| Formula | Space group | Case | measured | Functional | Theoretical direct gap Eg,dir [eV] |
|---|---|---|---|---|---|
| cubic calcium titanium trioxide | Pm-3m | +1% biaxial strain in the (001) plane | unstrained CaTiO3 (orthorhombic perovskite, Pnma): smallest direct gap = 3.5 eV (Gamma-Gamma, approximate) | HSEsol | 3.762 |
| Si2GeO6 | C222 | +3% biaxial strain in the (100) plane | - | DFT-PBE | 4.091 |
| BrFNa | I4/mmm | at 1.5 GPa | - | GW (G0W0@PBE) | 3.676 |
| MgCdAlGa3Se8 | R3m | - | - | HSE06@PBE | 1.472 |
| GaInN₄Sc₂ | P2₁/m | -2.4% biaxial strain in the (001) plane, other dimensions held | - | PBE0 | 3.263 |
| Ge₅Si₄Sn | I-4m2 | +2% uniaxial strain along [001], other dimensions held | - | DFT-PBE | 0.397 |
| O₆SnSr₂Ti | Fm-3m | at 1.5 GPa | - | LAK | 3.669 |
| MoSeTe | P3m1 | +1.5% biaxial strain in the (0001) plane, other dimensions held | - | DFT-PBE | 0.547 |
| Al₂BiLuO₆ | R32 | - | - | PW91 | 2.646 |
| Al₂Ga₃N₇Y₂ | R3m | on the lattice of Y2Sc3Al2N7 | - | DFT-PBE | 1.320 |
| GaIn₅N₆ | P31m | - | - | DFT-r2SCAN | 0.292 |
| MoO₆W | P4cc | at 2.5 GPa | - | HSE06@PBE | 2.513 |
| Mg5ZnS6 | C2/m | -2% uniaxial strain along [100] | - | HSE06@PBE | 3.219 |
| AlInN₂ | Pmc2₁ | +2.4% biaxial strain in the (001) plane, other dimensions held | Al0.5In0.5N (alloy, wurtzite, P63mc): optical gap = 2.56 eV (film, sputtered on sapphire, degenerate n-type 10^20-10^21 cm-3, Burstein-Moss shifted) | HSE06@PBE | 2.114 |
| In₈SSe₅Te₂ | - | ultrathin sheet, +3% uniaxial strain in its plane, at right angles to a shortest lattice vector | - | HSE06@PBE | 2.012 |
| Mo₄Se₇Te | Pm | +4.5% biaxial strain in the (001) plane | - | GW (G0W0@PBE) | 1.172 |